Calculated properties

At the r2SCAN on HSE06 geometries level, Sr on Hf's site next to W on Hf's site in monoclinic HfO2 in P21/c (charge -2, spin 1, about C1 symmetry, nucleus: Hf with 7 O at 2.06 to 2.26 Å, 3.4 Å from the atom with the most spin) (remark: hardly checked against measurements for such a metal; the isotropic part lacks core polarization) shows a ¹⁷⁷Hf Fermi contact hyperfine interaction of 6.41 MHz and a dipolar ¹⁷⁷Hf hyperfine coupling constant T (A∥ = a_iso + 2T) of -0.20 MHz.

At the HSE06 on r2SCAN geometries level, an O atom (bonded to 1 In and 2 Ga; 3.38 Å from the defect) at an O vacancy (charge +2; the missing O was bonded to 2 Ga; nearest metals Ga at 1.6 Å, Ga at 2.7 Å, Zn at 2.8 Å, Ga at 3.1 Å and In at 3.5 Å) in non-crystalline In–Ga–Zn oxide with [In]:[Ga]:[Zn] = 1:3:2 (remark: such values missed their lab check; a learned potential made the glass; includes a lasting rearrangement of the glass) shows an electric quadrupole coupling constant C_Q of the O-17 nucleus of 5.74 MHz.

According to DFT-r2SCAN, phosphorus trapped by the aluminum vacancy in Ni2Al3 in P-3m1 (energetically most favorable Al site) (remark: not checked against measurements; includes the vacancy's move to another kind of site) has a base-10 logarithm of the number of vacancies per host atom needed to bind half of the phosphorus atoms at 100 °C of -49.8, a base-10 logarithm of the number of vacancies per host atom needed to bind half of the phosphorus atoms at 400 °C of -27.9 and a base-10 logarithm of the number of vacancies per host atom needed to bind half of the phosphorus atoms at 800 °C of -17.6.

According to r2SCAN ΔSCF on r2SCAN+rVV10 geometries, a C atom (in C6H6, which has no bond to the surface; bonded to H and 2 C; one of 6 alike) of reacted (benzene)(1,3-cyclohexadiene)ruthenium (split into C6H8Ru (on O and Ru) and C6H6 (with no bond to the surface)) on Ru(0001)-(2×2) with 0.25 ML of O in hcp sites (areal coverage of 0.99 per square nanometer) (remark: its lab check passed, but had no case like this; other products may be lower; a charge-transfer final state, so the main line may lie higher) has a BE(C 1s) relative to the Fermi edge with single-line experimental calibration of 284.25 eV.

At the DFT-r2SCAN level, an Al vacancy near the interface of SiO2 deposited on the polar faces of Al0.25Ga0.75N (Al0.25Ga0.75N side of interface 1 (metal face (0001), against SiO2), 5.9 Å deep, coordinated by 4 N) (remark: one site in one model; a metastable level in HSE06; a broken-symmetry spin state; the same calculation in HSE06 missed its lab check) shows an E_t − E_v (+1/0), Al0.25Ga0.75N of 0.10 eV.

According to harmonic transition-state theory on r2SCAN+rVV10//rev-vdW-DF2, the reaction MoO2(acac)2* → MoO(acac)2* + O* on Mo(321) precovered with 7.8 O per nm² (1.67 nm² cell, acac: acetylacetonate) (remark: the same calculation in rev-vdW-DF2 missed its lab check on clean surfaces' barriers; the barrier may be far too high, as the top wasn't joined to the reactant; no saddle, as the path falls straight to the products; may be too fast, as any rise to the separated fragments isn't counted) has a log10 of the forward rate coefficient in s⁻¹ at 200 °C of 6.3, a log10 of the forward rate coefficient in s⁻¹ at 300 °C of 7.0, a log10 of the forward rate coefficient in s⁻¹ at 400 °C of 7.6 and a log10 of the reactive sticking coefficient at 300 °C, neglecting site blocking by the layer of 0.0.

According to r2SCAN on HSE06 geometries, S_N-Zr_Al in aluminium nitride (charge 0, spin 1, about C3v symmetry, nucleus: Al with 4 N at 1.87 to 1.96 Å, 2.76 Å from the atom with the most spin, mean of 3 alike) (remark: the isotropic part lacks core polarization) has a ²⁷Al isotropic hyperfine coupling constant of 2.16 MHz and a ²⁷Al anisotropic hyperfine constant b (A∥ = a + 2b) of 0.60 MHz.

At the DFT-r2SCAN level, argon trapped by the aluminum vacancy in IrAl in Pm-3m (Ar coordinated by 8 Ir and 6 Al) (remark: the real crystal is probably full of vacancies, unlike this ideal one) shows a partial charge on argon from Bader analysis of -0.16 e and a Bader atomic volume of argon of 12.9 Å³.

At the HSE06 on r2SCAN geometries level, an O atom (bonded to 3 In and 1 Zn; 3.49 Å from the defect) at interstitial H (charge -1; as a hydroxyl; nearest metals Ga at 2.5 Å, In at 2.7 Å, In at 3.0 Å, Ga at 3.1 Å and Zn at 3.1 Å) in non-crystalline In–Ga–Zn oxide with [In]:[Ga]:[Zn] = 1:2:1 (remark: such values missed their lab check; a learned potential made the glass; it may ionize in a larger cell; metals trap two of the electrons, and in HSE06 such forms are almost never as stable as charge +1) shows an electric quadrupole coupling constant C_Q of the O-17 nucleus of 1.74 MHz.

According to RPBE on r2SCAN geometries, an excess Li atom in non-crystalline Ru50Ti50 (relaxed from the largest voids, site-averaged) (remark: not checked against measurements; a learned potential made the glass; some hops don't start from their lowest state) has a solution energy at the saddle point of the lowest-barrier hop, relative to bulk Li of 1.31 eV.

According to RPBE at r2SCAN's lattice, Vac_Zn-H_i in zinc(II) selenide (-1 charge state, C_3v configuration) has a bond length r(H–Se) at the defect centre (64-site cell, one-point Brillouin-zone sampling) of 1.494 Å.

According to RPBE//rev-vdW-DF2, ZrCl3 adsorbed on Al-terminated D023-ZrAl3(110) (remark: the same calculation in rev-vdW-DF2 missed its lab check) has an energy of adsorption (negative = exothermic) of -1.82 eV and a formation energy, ΔE_form, using solid Zr, HCl gas and H2 gas as references of -4.74 eV.

According to DD-PBE0 on HSE06 geometries, Sr_Ga in beta-gallia in C2/m (charge +2, spin 3/2, on the Ga site with 6 O at a mean 2.00 Å, about Cs symmetry, nucleus: Ga with 4 O at 1.81 to 1.87 Å, 3.89 Å from the atom with the most spin, mean of 2 alike) (remark: a lower, rearranged state exists; a state with opposed spins is lower; the ground state is unsure; the isotropic part lacks core polarization) has a gallium-69 contact hyperfine constant of -18.4 MHz and a dipolar hyperfine coupling T(⁶⁹Ga) (A∥ = A_iso + 2T) of -0.28 MHz.

According to r2SCAN+rVV10, Cl-terminated Ge(111) (one Cl per top Ge atom) with 9.6 Cl per nm² additionally adsorbed (1.25 nm² surface cell) (remark: a rebuilt layer, which a real surface needn't reach) has a mean Bader charge before the modification, lifted surface Ge bonded to 1 Cl of the added atoms of 0.26 e, a mean Bader charge on the modified surface, lifted Ge bonded to 1 added Cl of 0.77 e, a mean length before the modification step of the back bonds to germanium that remain intact, at a lifted surface germanium atom bonded to 1 of the added chlorine atoms of 2.436 Å and a mean length after the modification step of the back bonds to germanium that remain intact, at a lifted surface germanium atom bonded to 1 of the added chlorine atoms of 2.444 Å.

At the binary-encounter-Bethe (BEB) theory on G0W0 levels//ωB97X-D3(BJ) level, gaseous AlMe2(OPh) (name: dimethyl(phenoxo)aluminium) (remark: not checked against measurements) shows a position of the maximum in the electron ionisation cross-section of 72 eV.

According to r2SCAN+rVV10, Sc/1T-TiS2 monolayer with one upper-face S monovacancy (one Sc atom, no substrate) (adsorbed state for incidence from below) has a Bader partial charge of scandium of 1.72 e, a shortest Sc-S distance of 2.31 Å and a shortest Sc-Ti distance of 3.38 Å.

At the HISS level, a V_O defect in the vicinity of the interface between HfO2 and the Ga-terminated (001) surface of GaAs (2.3 Å into the amorphous HfO2 from interface 2, the lower cation-terminated (001) face of GaAs against HfO2, at a site bonded to 3 Hf) (remark: one site in one model; one charge is only metastable; the defect moves or rebonds away from this site; a charge may be bound only by the small cell; the same calculation in HSE06 missed its lab check) shows an E_t − E_v (+1/0), GaAs of 2.45 eV.

According to harmonic transition-state theory on optB88-vdW//rev-vdW-DF2, the reaction Hf(N(CH3)2)2(NH2)(Cp)* → Hf(N(CH3)2)2(Cp)* + NH2* on Hf/N-terminated HfN(100) (remark: the same calculation in rev-vdW-DF2 missed its lab check on barriers) has a log10 of the forward rate coefficient in s⁻¹ at 200 °C of 4.3, a log10 of the forward rate coefficient in s⁻¹ at 300 °C of 5.9, a log10 of the forward rate coefficient in s⁻¹ at 400 °C of 7.0 and a log10 of the site-normalized backward rate constant in s⁻¹ at unit coverages, 300 °C of 6.9.

According to DFT-r2SCAN, c-SrTiO3:Ge (Pm-3m) with Ge_Ti on 12.5% of Ti sites, 2.1×10²¹ cm⁻³ (without spin-orbit coupling, periodic arrangement of neutral dopant atoms, undoped bulk r2SCAN cell dimensions) (remark: not checked against measurements) has a CB velocity ratio (doped/undoped, corrected for zone folding, at the E_F expected for 1 e⁻ per dopant) of 0.96, a spectral weight of the unfolded conduction band at the level corresponding to one electron per dopant of 87 %, a Ge contribution to the conduction band at the energy reached by filling it with one electron per dopant of 0.2 % and a site-projected conduction-band weight (replaced atom, before doping, at the level reached with one electron per dopant) of 12 %.

At the HSE06-D3(BJ)//r2SCAN+rVV10 level, the etch step (*O)SiF3 + Cl(g) → *O• + SiClF3(g) (Cl• breaking the last Si-O back bond, from the Si side; once the site has reacted with 1 HF) on (0001) surface of α-quartz SiO2 with 9.7 F per nm² (1.44 nm² surface cell) (remark: this method missed its lab check on barriers; semilocal DFT tends to lower or remove radicals' barriers; without the halogen atom's spin-orbit coupling) shows an energy of the TS referenced to the separated reactants of 1.47 eV.

According to RPBE on r2SCAN geometries, an excess Mg atom in non-crystalline Ta39Al14N47 (relaxed from the largest voids, site-averaged) (remark: the same calculation in r2SCAN missed its lab check; a learned potential made the glass; single hops understate the barrier to diffusion) has a smallest single-jump activation barrier of 1.27 eV and a solution energy at the saddle point of the lowest-barrier hop, relative to bulk Mg of 2.19 eV.

According to PBE0-D3(BJ)//ωB97X-D3(BJ), the product complex (PC) for RuF5 + H2O2 → Ru(OOH)F4 + HF (protolysis, gas phase) (multiplicity = 4) (remark: not checked against measurements) has an enthalpy minus the summed enthalpies of the isolated reactants, all at 298 K of -116.2 kJ/mol.

At the r2SCAN+rVV10 level, the etch step FNO(g) → F (held as an anion, near the surface but with no covalent bond to it) + NO (near the surface, with no covalent bond to it), with none of the surface's bonds parted, where the NO is held as a cation (the first reaction of FNO near the Si-Si back bond of (*Si)2(*SiCl)SiCl) on (100) silicon with a 2×1 dimer reconstruction and every dimer atom singly Cl-terminated (1.18 nm² surface cell) (remark: this method missed its lab check on barriers; a lower path may exist; another bond may react more easily; the saddle may be that of another motion) shows an activation energy E_a with respect to the adsorbed reactant state of 0.04 eV, a ΔE‡ measured from the separated reactants of -0.18 eV, a reverse barrier of 0.08 eV and an overall E_a (max. rise from any state to a later state) of 0.04 eV.

According to DD-RSH-CAM, Ag_i in zircon-type ZrSiO4 has a nearest-neighbor Ag-O distance (charge state +3) of 1.90 Å, a nearest-neighbor Ag-O distance (charge state +2) of 2.01 Å, a nearest-neighbor Ag-O distance (charge state +1) of 2.12 Å, a nearest-neighbor Ag-O distance (charge state 0) of 2.14 Å and a nearest-neighbor Ag-O distance (charge state -1) of 2.25 Å.